First-principles data

At the PBEsol on HSE06 geometries level, Zr on Hf's site next to a vacancy of O in HfO2 (space group Pca21) (charge +1, spin 1/2, on the O site with 3 Hf at a mean 2.10 Å, about C1 symmetry, nucleus: Hf with 6 O at 2.03 to 2.18 Å, 3.88 Å from the atom with the most spin) (remark: the electron may be partly the host's own; the isotropic part lacks core polarization) shows an isotropic component of the ¹⁷⁷Hf hyperfine tensor of 105 MHz and a ¹⁷⁷Hf dipolar HFC A$_{dip}$ (A∥ = A$_{iso}$ + 2A_dip) of 7.95 MHz.